DD-r2SCAN predicts that a substitutional N impurity at the O site next to the H interstitial in c-In₂O₃ (spin state with total moment 1 μB for defect charge +3 and 0 μB for defect charge +2, metastable form of the defect at charge +2) (remark: it has rearranged away from the named sites; one charge is never the lowest (negative U); the pair isn't bound at some charges; such values missed their lab check) has a vertical emission energy for recombination of a conduction band electron with the defect in charge state +3 of 0.14 eV and a vertical electron photoionization energy of the defect in charge state +2 of 3.02 eV.